K3FeTi7O17 (space group Cm); PBE+U; highest spin magnetic moment among all atomic sites: 4.300 μB
rhodochrosite (MnCO3) (space group R-3c); r²SCAN; highest spin magnetic moment among all atomic sites: 4.259 μB; vs lab value: ordered moment = 5 μB (calcite, for Mn)